## LaHfC in Pmmn
PBEsol results
remark: without LO-TO splitting
highest optical phonon frequency at Γ: 547 cm⁻¹

## stannite Cu2MnSnSe4
PBEsol+DMFT results
largest long-lived d-shell local moment in the paramagnetic state: 4.478 μB
largest instantaneous d-shell magnetic moment: 4.523 μB

## Mg2 Pd2 Sc1 in C2/m, [001] axis strained uniaxially by +1.6%
HSE06 results
E_strain: 0.077 meV/atom
stress along the uniaxial loading direction (positive for tension): -0.537 GPa

## InBiO4 in P2/c
HSE06 results
calculated smallest valence-to-conduction band gap at the same k-point: 1.292 eV

## Se2 Te1 Zr3 in R32
r2SCAN+rVV10 results
ΔHf: -1.4 eV atom⁻¹

## Cu1 Mn3 N1 in P-4m2
MS1 results
DOS near EF (about ±0.4 eV): 0.668 states/eV per atom
max. atomic spin moment ms: 3.228 μB
experiment: Cu1 Mn3 N1 (tetragonal, P4/mmm): ordered moment 1.12 μB (for Mn, Mn III site, approximate)

## In2Ga3BP6 in Pmm2
PET-MAD-S 1.6 (machine-learned potential) results
remark: without LO-TO splitting
highest optical phonon frequency at Γ: 626 cm⁻¹

## MnPbAl2 in I4/mmm, on the lattice of MnGaAl2
HISS results
DOS near EF (about ±0.2 eV): 0.264 states/eV per atom
degree of spin polarisation around EF: 9.06 %
max. atomic spin moment ms: 4.066 μB

## Ag2 Se2 Sr1 in P-3m1
PBEsol results
hole effective mass (harmonic mean over directions): 0.166 m0
G_VRH: 17.38 GPa
VRH-averaged elastic modulus E: 47.34 GPa
elastic tensor component C11: 92.16 GPa
elastic tensor component C12: 43.02 GPa

## Al1 Ga1 In2 Se4 in I-42m
r2SCAN results
remark: without LO-TO splitting
highest optical phonon frequency at Γ: 393 cm⁻¹

## Al5 As1 In1 Sb5 in P3m1, under biaxial strain of -1.5% in the (11-20) plane
PET-MAD-S 1.6 (machine-learned potential) results
lowest optical phonon frequency at Γ (imaginary shown as negative): 28.65 cm⁻¹

## In3Ga5P2As6 in R3m, +1.2% shear strain between [1-100] and [0001]
PET-OMAD-S (machine-learned potential) results
remark: without LO-TO splitting
highest optical phonon frequency at Γ: 348 cm⁻¹

## Au5 W1 in R32
SevenNet-0 (machine-learned potential) results
lowest optical phonon frequency at Γ (imaginary shown as negative): 27.72 cm⁻¹

## beta-Sn in I41/amd
LDA+SOC results
lowest optical phonon frequency at Γ (imaginary shown as negative): 46.14 cm⁻¹

## Ti2Nb2C3 in I4/mmm
HSE06 results
calculated E_gap: 0.0 eV

## Cl3 Ge1 H4 N1 in R3, at p = 2 GPa
HSE06+D3 results
lattice parameter along the a axis: 7.059 Å
unit-cell parameter c: 9.707 Å
calculated density: 2.343 g cm⁻³
⟨dNN⟩: 1.611 Å
shortest Ge–neighbor distance in the first coordination shell: 2.382 Å
longest Ge–X distance (X = first-shell neighbor): 2.382 Å